r2SCAN+U run on wurtzite MnO finished: stabilisation energy of the lowest-energy order found (collinear or non-collinear) with respect to the candidate's own magnetic order = 0.0 meV per magnetic atom, energy lowering due to spin noncollinearity with the structure frozen = 0.5 meV per magnetic atom, stabilisation energy of non-collinear magnetic order with respect to the lowest-energy collinear order = 0.0 meV per magnetic atom, energy lowering from the most stable planar or collinear to a non-coplanar spin structure = 0.0 meV per magnetic atom, energy of the FM state above the lowest magnetic order (collinear or noncollinear) = 139 meV per magnetic atom, magnetization allowing for noncollinear spins = 0.00 T
r²SCAN run on KCuCoS2 (I-4m2) finished: stabilisation energy of the lowest-energy order found (collinear or non-collinear) with respect to the candidate's own magnetic order = 0.0 meV per magnetic atom, energy lowering due to spin noncollinearity with the structure frozen = 0.0 meV per magnetic atom, stabilisation energy of non-collinear magnetic order with respect to the lowest-energy collinear order = 0.0 meV per magnetic atom, energy lowering from the most stable planar or collinear to a non-coplanar spin structure = 0.0 meV per magnetic atom, magnetization allowing for noncollinear spins = 0.00 T, net magnetisation per magnetic atom with non-collinear spins allowed = 0.00 μB
r²SCAN run on SrMnO2 (P6_3mc) finished: stabilisation energy of the lowest-energy order found (collinear or non-collinear) with respect to the candidate's own magnetic order = 4.4 meV per magnetic atom, energy lowering due to spin noncollinearity with the structure frozen = 7.0 meV per magnetic atom, ∠(S_i, S_j) for the closest spins that are neither parallel nor antiparallel = 120 °, stabilisation energy of non-collinear magnetic order with respect to the lowest-energy collinear order = 4.4 meV per magnetic atom, energy lowering from the most stable planar or collinear to a non-coplanar spin structure = 0.0 meV per magnetic atom, energy of the FM state above the lowest magnetic order (collinear or noncollinear) = 63 meV per magnetic atom
r²SCAN run on MgFeInS4 (P3m1) finished: stabilisation energy of the lowest-energy order found (collinear or non-collinear) with respect to the candidate's own magnetic order = 35.8 meV per magnetic atom, energy lowering due to spin noncollinearity with the structure frozen = 33.1 meV per magnetic atom, ∠(S_i, S_j) for the closest spins that are neither parallel nor antiparallel = 120 °, stabilisation energy of non-collinear magnetic order with respect to the lowest-energy collinear order = 24.1 meV per magnetic atom, energy lowering from the most stable planar or collinear to a non-coplanar spin structure = 0.0 meV per magnetic atom, energy of the FM state above the lowest magnetic order (collinear or noncollinear) = 332 meV per magnetic atom
r²SCAN run on NaMnInS3 (R3m) finished: stabilisation energy of the lowest-energy order found (collinear or non-collinear) with respect to the candidate's own magnetic order = 16.8 meV per magnetic atom, energy lowering due to spin noncollinearity with the structure frozen = 15.3 meV per magnetic atom, ∠(S_i, S_j) for the closest spins that are neither parallel nor antiparallel = 120 °, stabilisation energy of non-collinear magnetic order with respect to the lowest-energy collinear order = 13.9 meV per magnetic atom, energy lowering from the most stable planar or collinear to a non-coplanar spin structure = 0.0 meV per magnetic atom, energy of the FM state above the lowest magnetic order (collinear or noncollinear) = 144 meV per magnetic atom
r²SCAN run on TlMnRhSe3 (R3m) finished: stabilisation energy of the lowest-energy order found (collinear or non-collinear) with respect to the candidate's own magnetic order = 18.2 meV per magnetic atom, energy lowering due to spin noncollinearity with the structure frozen = 15.0 meV per magnetic atom, ∠(S_i, S_j) for the closest spins that are neither parallel nor antiparallel = 120 °, stabilisation energy of non-collinear magnetic order with respect to the lowest-energy collinear order = 13.5 meV per magnetic atom, energy lowering from the most stable planar or collinear to a non-coplanar spin structure = 0.0 meV per magnetic atom, energy of the FM state above the lowest magnetic order (collinear or noncollinear) = 150 meV per magnetic atom
r2SCAN+U run on cubic perovskite KMnF3 finished: stabilisation energy of the lowest-energy order found (collinear or non-collinear) with respect to the candidate's own magnetic order = 0.0 meV per magnetic atom, energy lowering due to spin noncollinearity with the structure frozen = 0.0 meV per magnetic atom, stabilisation energy of non-collinear magnetic order with respect to the lowest-energy collinear order = 0.0 meV per magnetic atom, energy lowering from the most stable planar or collinear to a non-coplanar spin structure = 0.0 meV per magnetic atom, energy of the FM state above the lowest magnetic order (collinear or noncollinear) = 33 meV per magnetic atom, magnetization allowing for noncollinear spins = 0.00 T
r²SCAN run on CdFe2S4 (P-42_1m) finished: stabilisation energy of the lowest-energy order found (collinear or non-collinear) with respect to the candidate's own magnetic order = 19.6 meV per magnetic atom, energy lowering due to spin noncollinearity with the structure frozen = 29.4 meV per magnetic atom, ∠(S_i, S_j) for the closest spins that are neither parallel nor antiparallel = 114 °, stabilisation energy of non-collinear magnetic order with respect to the lowest-energy collinear order = 19.6 meV per magnetic atom, energy lowering from the most stable planar or collinear to a non-coplanar spin structure = 0.0 meV per magnetic atom, energy of the FM state above the lowest magnetic order (collinear or noncollinear) = 397 meV per magnetic atom